wurtzite GaAs, cell parameters taken from AlAs
functional: MACE-MPA-0 (machine-learned potential)
bulk modulus B0: 70 GPa
observed: unstrained GaAs (zincblende, F-43m): bulk modulus 75.3 GPa